| compound | symmetry | method | cell volume per atom [Å^3/atom] |
|---|---|---|---|
| MnFeNi<sub>2</sub> | Cmmm | MEAM (force field) | 11.6 |